r²SCAN gives a substitutional Ca impurity at the Ni site in L12 Ni<sub>3</sub>In (1 in 24) a substitutional energy of 1.3 eV.